Calculated properties

(11-20)-oriented hexagonal La$_{2}$Ni$_{3}$Ge surface (#187), thickness t = 8.2 Å; HSE; calculated electronic band gap: 0.00 eV
(001)-oriented orthorhombic LuNiAl$_{2}$ surface (#63), thickness t = 16.9 Å; BLYP; calculated electronic band gap: 0.00 eV
orthorhombic Ba$_{7}$SrPb$_{2}$Te$_{10}$ (#38); TASK; calculated electronic band gap: 2.32 eV
ZnAlGaSe4 (Imma); GAM; calculated electronic band gap: 0.42 eV
(11-20)-oriented rhombohedral CsBiSTe surface (#160), thickness t = 13.0 Å; HSE; calculated electronic band gap: 2.34 eV
(001)-oriented monoclinic La$_{3}$Pt$_{4}$Ge$_{2}$ surface (#12), thickness t = 16.5 Å; HSE; calculated electronic band gap: 0.00 eV
(110)-oriented tetragonal Ta$_{3}$NbMo$_{2}$ surface (#123), thickness t = 6.8 Å; HSE; calculated electronic band gap: 0.00 eV
(110)-oriented monoclinic Sr$_{2}$Sn$_{3}$O$_{8}$ surface (#12), thickness t = 11.1 Å; r²SCAN+D3(BJ)-ATM; calculated electronic band gap: 2.61 eV